{"formula": "BaCrV2O8", "sg": "P-3m1", "xc": "r2SCAN", "magnetic moment [Bohr magnetons per atom]": 0.17}